Computed values

[HSE06] silicon (Si), O substitutional, lowest-energy structure taken separately for each charge (remark: a charge isn't stable at this strain): change in formation energy at -2% biaxial strain in the (001) plane in the most favourable orientation (charge -1, Fermi level at the valence band top) = -659 meV